α-quartz SiO2(10-10) with 7.6 vicinal silanols per nm², band of the O-H stretch of OH bonded to Si (one mode per cell) at the reacting site after the step O-H* + HfCl4 → O-HfCl3* + HCl, 1.3 nm² cell by PBEsol (remark: not checked against measurements; the product may have lower forms; rough, from few k-points) -> sum of the two in-plane components of the infrared intensity per cell 23 km/mol
otherwise clean Si(001)-2×1, band of the Si-Br stretch of Br bonded to Si (mixed with the motion of the slab's own bonds; one mode per cell) at the reacting site before the step Br* + H* → HBr(g) (at the two atoms of one dimer (Si-Br and Si-H)), 2.4 nm² cell by PBEsol (remark: not checked against measurements) -> infrared intensity per cell for polarization perpendicular to the surface 15 km/mol